## a 2-atom Co cluster on Ir(111), lowest flat-lying form
r²SCAN+rVV10 results
r_min(Co-Co) within the cluster: 2.53 angstrom
shortest distance to a surface Ir atom: 2.39 angstrom
Bader net charge on the supported cluster (positive = electron-deficient): 0.79 e
Hirshfeld net spin population N↑ − N↓ of the cluster: 4.5 μ_B
adhesion energy relative to the free cluster frozen in its supported geometry (positive = bound): 6.52 eV

## cluster of 2 Co atoms on graphene, most stable three-dimensional or standing geometry
r²SCAN+rVV10 results
r_min(Co-Co) within the cluster: 2.14 angstrom
shortest distance to a surface C atom: 2.18 angstrom
Bader net charge on the supported cluster (positive = electron-deficient): 0.34 e
Hirshfeld net spin population N↑ − N↓ of the cluster: 4.1 μ_B
adhesion energy relative to the free cluster frozen in its supported geometry (positive = bound): 1.47 eV

## 1T-PtSe₂-monolayer-supported Co4 cluster, most stable three-dimensional or standing geometry
r²SCAN+rVV10 results
remark: the heaped form may be barely stable, or a saddle
r_min(Co-Co) within the cluster: 2.30 angstrom
shortest distance to a surface Se atom: 2.28 angstrom
Bader net charge on the supported cluster (positive = electron-deficient): 1.14 e
Hirshfeld net spin population N↑ − N↓ of the cluster: 7.1 μ_B
adhesion energy relative to the free cluster frozen in its supported geometry (positive = bound): 4.53 eV

## adsorbed cobalt cluster of 5 atoms on clean GaN(101̄0), lowest-energy structure lying parallel to the surface
r²SCAN+rVV10 results
remark: its magnetic state differs between methods
r_min(Co-Co) within the cluster: 2.12 angstrom
shortest distance to a surface N atom: 1.90 angstrom
Bader net charge on the supported cluster (positive = electron-deficient): 1.01 e
Hirshfeld net spin population N↑ − N↓ of the cluster: 10.9 μ_B
adhesion energy relative to the free cluster frozen in its supported geometry (positive = bound): 9.05 eV

## a 2-atom Co cluster on bare GaAs(110), lowest form found, including any reaction with the surface
r²SCAN+rVV10 results
remark: an atom lies within the surface; it reacts with the surface, and a lower structure may well be missing
r_min(Co-Co) within the cluster: 2.48 angstrom
shortest distance to a surface Ga atom: 2.36 angstrom
Bader net charge on the supported cluster (positive = electron-deficient): 0.53 e
Hirshfeld net spin population N↑ − N↓ of the cluster: 3.7 μ_B
adhesion energy relative to the free cluster frozen in its supported geometry (positive = bound): 5.13 eV

## adsorbed cobalt cluster of 2 atoms on clean RuO₂(110), lowest-energy structure lying parallel to the surface
DFT (PBEsol) results
remark: the slab's magnetism may be an artefact
r_min(Co-Co) within the cluster: 2.41 angstrom
shortest distance to a surface O atom: 1.90 angstrom
Bader net charge on the supported cluster (positive = electron-deficient): 1.23 e
Hirshfeld net spin population N↑ − N↓ of the cluster: 4.0 μ_B
adhesion energy relative to the free cluster frozen in its supported geometry (positive = bound): 6.18 eV